First-principles data

When polar Pca2₁ ZrO₂ with cation-site fractions of 3.12% La and 3.12% Nb (mechanically free, single Zr₃₀LaNbO₆₄ SQS, monodomain, long axis as 1, polarization as 3, sign of P taken from the fluorite reference) is calculated with r2SCAN+rVV10, the clamped-ion term e33^(0) is 0.66 C m⁻², the internal-strain part of the piezoelectric stress constant e33 is -2.49 C m⁻² and the clamped-ion elastic stiffness constant c33 is 418 GPa.
We ran DFT-r2SCAN on an O atom (bonded to 3 In and 1 Zn at 1.96 to 2.42 Å) in non-crystalline In–Ga–Zn oxide with [In]:[Ga]:[Zn] = 2:1:1 (sample 6, generated by quenching, no defect introduced) (remark: such values missed their lab check; a learned potential made the glass) and found that its ¹⁷O quadrupolar coupling constant C_Q is 3.23 MHz and its electric field gradient asymmetry parameter is 0.70.
When the gas-phase dissociative electron attachment e⁻ + Ga(C5Me5)Me2 → GaMe2 + C5Me5⁻ is calculated with r2SCAN-D4//ωB97X-D3(BJ) (remark: not checked against measurements), the thermochemical reaction threshold ΔE(0 K) is 1.35 eV.
When an O atom (bonded to 3 In and 1 Zn; 2.60 Å from the defect) at an O vacancy holding one H (charge +1; as H on metal; the missing O was bonded to 4 In; nearest metals In at 2.1 Å, In at 2.2 Å, In at 2.2 Å, In at 2.4 Å and Zn at 3.5 Å) in amorphous In-Zn-O with In:Zn = 1:1 is calculated with LAK on r2SCAN geometries (remark: such values missed their lab check; a learned potential made the glass), the ¹⁷O quadrupolar coupling constant C_Q is 1.55 MHz.
We ran r2SCAN+rVV10 on a gain peak (mostly the symmetric C-H stretch of CH2 bonded to C and Si) in the infrared difference spectrum (after less before, reacting groups only, field normal to the surface, 20 cm-1 line width) of the step Si-H* + Si(nPr)Cl3 → Si-Si(nPr)Cl2* + HCl on Si(100)-(2×1), with one H on each dimer atom (1.2 nm² cell) (remark: the product may have lower forms) and found that its vibrational frequency in the harmonic approximation is 2995 cm⁻¹.
We ran transition-state theory on rev-vdW-DF2//r2SCAN+rVV10 on the reaction MoOF4 → MoF4* + O* at a full inhibitor layer of acetylacetone (enol) (bound by Hacac → C5H7O2* + ½ H2; 3.3 per nm²) on bare Mo(110) surface (supercell area 1.54 nm², p_gas = 10 Pa) (remark: not checked against measurements; each molecule is taken to wait as the bound ion; from a constrained structure, not a true saddle; the adsorbed precursor is ionized, so this holds only at about one per cell; the product can fall back, so it assumes a further step that takes 1 s; with estimated vibrations) and found that its log10 of the site-normalized net reaction rate in s⁻¹ at 250 °C, with competing channels neglected is -17.6, its log10 of the site-normalized net reaction rate in s⁻¹ at 400 °C, with competing channels neglected is -16.7 and its log10 of the site-normalized net reaction rate in s⁻¹ at 550 °C, with competing channels neglected is -16.0.
We ran ωB97M-V/SMD//B3LYP-D4 on Si–N bond cleavage in Si(OH)₃-NHCH₃ (a cluster model of SiCN) by OH⁻ in aqueous solution (3 added explicit waters, c(etchant) = 1 mol/L, along the associative path) (remark: this method missed its lab check) and found that its free energy of the Si–N bond-breaking transition state TS4 relative to the isolated reactants at 25 °C is -13.5 kJ/mol and its free energy of the product complex with respect to the isolated reactants at 25 °C is -56.9 kJ/mol.
We ran r2SCAN+rVV10 on the reaction Ru(tmm)(CO)3 → Ru(tmm)(CO)2* + CO* (Ru(tmm)(CO)3 = tricarbonyl(trimethylenemethane)ruthenium) at a full inhibitor layer of ethanethiol (bound by EtSH → C2H5S* + ½ H2; 6.3 per nm²) on bare Ru(0001) surface (surface cell area 1.57 nm²) (remark: not checked against measurements; a spectator ligand has slipped on or left its metal; the inhibitors move aside, over an unknown barrier) and found that its ΔE_r for forming the adsorbed products from the non-interacting reactants is 1.98 eV.
We ran transition-state theory on optB88-vdW//r2SCAN+rVV10 on the reaction O-H* + AlMe2(OiPr) → O-AlMe(OiPr)* + CH4 (AlMe2(OiPr) = isopropoxodimethylaluminium) on TiN(111) terminated by a full O overlayer where the next N plane would sit, with one H per three O (supercell area 0.93 nm², p_gas = 10 Pa) (remark: r2SCAN+rVV10 missed its lab check on sticking probabilities) and found that its log10 of the site-normalized net reaction rate in s⁻¹ at 150 °C, with competing channels neglected is 4.4, its log10 of the site-normalized net reaction rate in s⁻¹ at 250 °C, with competing channels neglected is 4.3, its log10 of the site-normalized net reaction rate in s⁻¹ at 350 °C, with competing channels neglected is 4.3 and its log10 of the site-normalized net reaction rate in s⁻¹ at 450 °C, with competing channels neglected is 4.3.
We ran B3LYP-D4/C-PCM on the third transition state in the aqueous cleavage of the Si-O bond of Si(OH)3-OGa(OH)2(H2O) (a cluster model of a silicate of Ga) by water (helped by H3PO4) (3 further explicit waters, etchant at 1 mol/L, associative path; at this point: 2 H transfers) and found that its distance between the central Si and the leaving O is 1.745 Å and its abs(ν_imag) is 634 cm⁻¹.
When the gas-phase reaction GeCpMe3 → GeMe3 + Cp is calculated with a collision-limit estimate on CCSD(T)//PBE0-D3(BJ) (remark: not checked against measurements), the log10(k∞,max/s⁻¹) at 200 °C is -11.4, the log10(k∞,max/s⁻¹) at 300 °C is -6.0 and the log10(k∞,max/s⁻¹) at 400 °C is -2.2.
We ran optB88-vdW on rev-vdW-DF2 geometries on an ordered monolayer of the thiol C12H10S (R-SH → RS* + ½ H2, R = biphenyl-4-yl) on pristine Au(111) (coverage 3.43 molecules nm⁻², 1 per surface cell) (remark: this kind of calculation missed its lab check; without the metal adatoms that real thiolates bind; such changes were mostly too negative; noisy by about 0.05 eV; without the herringbone reconstruction) and found that its work function difference (coated minus uncoated) is -1.17 eV.